| compound | space group | system | method | remark | result |
|---|---|---|---|---|---|
| tetragonal Pt5IrNb2 | I4/mmm | - | MACE-MPA-0 (machine-learned potential) | - | volume 15.8 Å³/atom |
| MnAu2Ga | Fm-3m | on the lattice of MnCu2Ga | PBEsol+DMFT | - | largest lasting moment of a d shell in the paramagnet 3.261 μB; largest instantaneous moment of a d shell 3.436 μB |
| orthorhombic SnInF5 | Immm | - | DFT-PBEsol | without LO-TO splitting | highest zone-center phonon frequency 556 cm-1 |
| cubic Ru2HfGe | Fm-3m | - | DFT-PBEsol | - | volume 14.8 Å³/atom |
| trigonal PdV2BaO8 | P-3 | ε_biax = -2% in the (11-20) plane | DFT-r2SCAN | - | static dielectric constant 11.1 |
| rhombohedral Sn4STe3 | R-3m | -1% strain applied along the [11-20] axis | DFT-r2SCAN | without LO-TO splitting | highest zone-center phonon frequency 182 cm-1 |
| eta-Ti3N2 | R-3m | - | MACE-MPA-0 (machine-learned potential) | - | formation energy -1.51 eV/atom |
| orthorhombic CuPt2Co | Pmmm | - | HISS | - | net magnetic moment 0.69 μB/atom |
| tetragonal CdMgSi2As4 | I-4 | -1.2% strain applied along the [110] axis | DFT-r2SCAN | - | lowest optical phonon at the zone centre (negative if imaginary) 64.50 cm⁻¹; mean electronic relative permittivity 9.917; long-wavelength refractive index (mean over directions) 3.149 |
| orthorhombic Zr3B4 | Immm | at the lattice parameters of Nb3B4 | DFT-HSE06 | without LO-TO splitting | highest zone-center phonon frequency 879 cm-1 |
| trigonal GaInN2 | P3m1 | at a pressure of 1.5 GPa | DFT-HSE06 | - | volume 13.3 Å³/atom |
| SrPbMo2O8 | I-4 | - | DFT-PBEsol | - | calculated band gap 2.90 eV |
| CuAl2-type In2Cu | I4/mcm | - | DFT-PBEsol | - | formation energy -0.02 eV/atom |
| monoclinic Al2Cu2SeSTe2 | C2 | - | DFT-r2SCAN | - | lattice constant a 12.69 Å; lattice constant b 5.762 Å; lattice constant c 5.756 Å; density 4.833 g/cm³; mean distance to the nearest neighbour 2.391 Å; β of the conventional cell 116.6 ° |
| rhombohedral Rh5Mg | R32 | ε_biax = -1.2% in the (0001) plane | PET-OMat-S (machine-learned potential) | - | energy relative to the unstrained cell 4.026 meV/atom; mean in-plane stress, positive in tension -3.867 GPa |
| monoclinic CsCl2 | C2/m | at the lattice parameters of CsBr2 | DD-r2SCANH | - | calculated band gap 5.82 eV |